Simulation summary

crystal & case & functional & remark & ionization energy from the bulk VBM averaged over both surfaces [eV] \\
\hline
isolated slab with 8 metal-atom layers built from bulk ferroelectric Pca21 HfO$_{2}$ in the (010) orientation & P ∥ c, 2 × (O → 2 F) per face, 26 Å² cell & HSE06 on r2SCAN+rVV10 geometries & this method missed its lab check; the k-mesh can miss a band edge & 8.53 \\
vacuum-separated ZrO$_{2}$ (001) slab containing 6 cation layers and constructed from the monoclinic structure (space group P21/c) & clean film held at -1.5% biaxial lattice strain & r2SCAN+rVV10 & the same calculation in HSE06 missed its lab check; the k-mesh can miss a band edge & 7.77 \\
vacuum-separated Hf$_{0.5}$Zr$_{0.5}$O$_{2}$ ($\bar{1}$01) slab containing 8 cation layers and constructed from the monoclinic structure (space group P21/c) & strained +3% along both in-plane axes, Hf and Zr on alternating atomic planes, nothing adsorbed & r2SCAN+rVV10 & the same calculation in HSE06 missed its lab check; the k-mesh can miss a band edge & 6.54 \\